Calculated properties

I transfer to the surface, SiI2OC(CH3)(CHC(CH3)(O))* → SiIOC(CH3)(CHC(CH3)(O))* + I*, on Co/Si-terminated CoSi(100) by harmonic transition-state theory on r²SCAN+rVV10//rev-vdW-DF2 (remark: the same calculation in rev-vdW-DF2 missed its lab check on barriers; close to its periodic image, so may depend on the cell's size; only an estimate, as no saddle converged; the slab's lower magnetic state isn't used) -> log10 of the backward rate constant in s⁻¹ (300 °C, per site at unit coverages) 7.0
a (110) superlattice of rutile TiO2 and GeO2, 2 and 2 cation planes in turn, stress-free, space group Pmma, the ideal rutile cell's axes a ≤ b by DFT-PBEsol (remark: the same calculation in r2SCAN+rVV10 missed its lab check; the soft mode is very sensitive to the pseudopotentials; undoped rutile TiO2 comes out much too soft) -> soft-mode frequency along a 183 cm-1, soft-mode frequency along b 183 cm-1, soft-mode frequency along c 40 cm-1, soft-mode share of the ionic permittivity along a 0.27, soft-mode share of the ionic permittivity along b 0.27, soft-mode share of the ionic permittivity along c 0.89
Sn occupying Al sites at a symmetric tilt boundary in CsCl-type NiAl (Σ = 5, boundary plane (310), tilt axis [001]), 3.86 solute atoms per nm² by PBEsol + Landauer transport (remark: the same calculation in r2SCAN missed its lab check on pure metals' clean boundaries; may not be converged) -> specific resistance added to the clean boundary's 0.117 fΩ m², specific resistance 0.673 fΩ m², mean electron reflection probability 40.4 %, Landauer conductance per area 0.6000 ×10¹⁵ S/m²
amorphous Si3N4 with 4.3 NH2 and 4.3 NH per nm², tetrakis(dimethylamido)hafnium adsorbed on a full inhibitor layer of 2,2,6,6-tetramethyl-3,5-heptanedione (enol) (bound by Hthd + NH2* → C11H19O2* + NH3; 1.7 per nm²), 1.16 nm² cell by transition-state theory on ωB97M-V//r²SCAN+rVV10 (remark: not checked against measurements; one patch of a glass that a learned potential made; the slab has a lower form; with estimated vibrations) -> log10 of the rate constant of molecular desorption in s⁻¹ (150 °C) 11.0, log10 of the rate constant of molecular desorption in s⁻¹ (250 °C) 12.5
gaseous HfPh(OMe)3 by PBE0-D3(BJ) -> Hf-C distance (centre to ligand) 2.226 Å, Hf-O distance (centre to ligand) 1.909 Å, intrinsic atomic orbital charge on the central Hf 1.52 e, Bader charge on the central Hf 2.58 e
all-amorphous HfO2-on-Al2O3 stack, Hf atom (bonded to 5 O at 1.99 to 2.12 Å; 2.4 Å from the defect's centre; 0.4 Å into the amorphous HfO2 from the interface) at an O vacancy (charge 0; 1.9 Å into the amorphous Al2O3 from the interface) in a stack by r²SCAN ΔSCF on HSE06 geometries (remark: atoms' shifts narrowly missed their lab check; one small model of the interface; the frozen core made Hf's shifts 21% too large in test molecules) -> core-level Hf 4f binding-energy shift (relative to the same atom without the defect) -0.40 eV
BPSG with an atomic ratio B:P:Si = 3:2:14 (modeled as Si28B6P4O75), reaction P-O + H2 → P-H + H-O of one molecule with one P-O bond, at one 1.56 Å bond picked for a low transition state, with the attacked P bonded to 4 O, and the leaving O to 1 P and 1 Si at an angle of 152° to the bond by transition-state theory on r²SCAN+rVV10 (remark: not checked against measurements; the glass is a bond-switching model; other bonds change too; may be several orders of magnitude too high; the highest of 3 saddles; the H passes by way of another atom; rough, as the saddle's unstable mode wasn't resolved; a higher saddle may lie on the way; no tunnelling or back reaction) -> log10 of the rate constant in s⁻¹ (once the molecule is beside the bond, 25 °C) -10.6, log10 of the rate per bond in s⁻¹ (in equilibrium with the gas at 1 bar, 25 °C) -23.4
wurtzite GaN (P63mc), Vac_Ga-Vac_N pair, charge +1, spin 1/2, about C1 symmetry, nucleus: Ga with 4 N at 1.93 to 1.96 Å, 1.93 Å from the atom with the most spin by PBEsol on HSE06 geometries -> quadrupole coupling eQVzz/h of ⁶⁹Ga 13.3 MHz, net spin on the atom (in its Voronoi cell) -0.003 electrons
bare (110) face of molybdenum, reaction [C4H9O3P]H* + HfCl4 → [C4H9O3P]HfCl3* + HCl at a full inhibitor layer of butylphosphonic acid (bound by BuPO3H2 → PC4H10O3* + ½ H2; 5.9 per nm²), less one molecule per cell,, 1.54 nm² cell by r²SCAN+rVV10 (remark: not checked against measurements; a higher saddle may lie on the way; a lower path may exist; the reference layer relaxed to a lower form) -> transition-state energy (relative to the separated reactants) 1.89 eV, activation barrier (from the adsorbed state) 2.29 eV
silicon dangling bond back-bonded to three carbon atoms near the interface of SiO2 with the (1-100) face of 4H-SiC, 0.3 Å into the 4H-SiC from interface 2, total charge 0, reaction: Si• + H2 → Si-H + H by hybrid DFT (HSE06) (remark: one path at one site in one model; the end is hardly a minimum; this method missed its lab check) -> reverse barrier 0.01 eV, reaction energy (final less initial state) 0.73 eV
gaseous Mg(hmds)2, hmds: bis(trimethylsilyl)amido by PBE0-D3(BJ) -> Mg-N distance (centre to ligand) 1.919 Å, intrinsic atomic orbital charge on the central Mg 1.64 e, Bader charge on the central Mg 1.71 e
(100) 180° DW in polar Pca21-phase ZrO2, with the tetragonal pattern kept and the polar layers shifted by half a cell, at +1% biaxial strain across the polar axis by HSE06 on r²SCAN+rVV10 geometries (remark: not checked against measurements; no true barrier, as the top lies below an end in this method) -> barrier for the whole wall to move one step (with oxygen staying in its cation tetrahedron) -12.2 mJ/m²